Calculated properties

[Boltzmann equation in r2SCAN, with Al's mass set to 9] AlSi2ON3 (P21/m), temperature: 300, grain: 20, mass of: Al, mass: 9.0: orientationally averaged lattice thermal conductivity κ_lat with boundary scattering in 20 nm grains and the mass of one element changed (r²SCAN-BTE, T = 300 K) = 22.02 W/mK